Si5CGe4 [I-4m2]
functional: GFN1-xTB (tight binding)
remark: without LO-TO splitting
highest optical phonon frequency at Γ: 428 1/cm

β-manganese monoboride, ε$_{biax}$ = +2% in the (100) plane, all other strains zero
functional: GGA-PBEsol
remark: without LO-TO splitting
highest optical phonon frequency at Γ: 728 1/cm

chalcopyrite zinc tin phosphide [I$\bar{4}$2d], +1.6% strain along the [001] axis, no transverse cell relaxation
functional: PET-OMat-S (machine-learned potential)
remark: without LO-TO splitting
highest optical phonon frequency at Γ: 334 1/cm

tetragonal In$_4$BP$_5$ [I$\bar{4}$m2]
functional: PET-MAD-S 1.6 (machine-learned potential)
remark: without LO-TO splitting
highest optical phonon frequency at Γ: 574 1/cm

tetragonal BaLa$_2$Zn$_3$ [P4/mmm]
functional: PET-MAD-S 1.6 (machine-learned potential)
remark: without LO-TO splitting
highest optical phonon frequency at Γ: 110 1/cm

cubic Cs$_2$RbAlF$_6$ [Fm$\bar{3}$m]
functional: GGA-PBEsol
remark: without LO-TO splitting
highest optical phonon frequency at Γ: 547 1/cm

calcium ferrite-type CaAl2O4 [Pnma]
functional: r2SCAN+D3(BJ)
remark: without LO-TO splitting
highest optical phonon frequency at Γ: 802 1/cm

monoclinic MgZnHg$_4$Se$_4$Te$_2$ [Cm], external pressure of 4 GPa
functional: GGA-PBEsol
remark: without LO-TO splitting
highest optical phonon frequency at Γ: 303 1/cm

monoclinic Zr$_2$Pt$_2$S$_2$Te$_5$Se [Cm]
functional: r2SCAN meta-GGA
remark: without LO-TO splitting
highest optical phonon frequency at Γ: 384 1/cm

trigonal RbNiBiF$_6$ [P3]
functional: r2SCAN meta-GGA
remark: without LO-TO splitting
highest optical phonon frequency at Γ: 441 1/cm

trigonal Ta$_3$NbMo$_2$C$_6$ [P3m1]
functional: GGA-PBEsol
remark: without LO-TO splitting
highest optical phonon frequency at Γ: 692 1/cm

tetragonal LaAu$_5$F$_8$ [I$\bar{4}$m2], in the LaAg$_5$F$_8$ lattice
functional: r2SCAN meta-GGA
remark: without LO-TO splitting
highest optical phonon frequency at Γ: 440 1/cm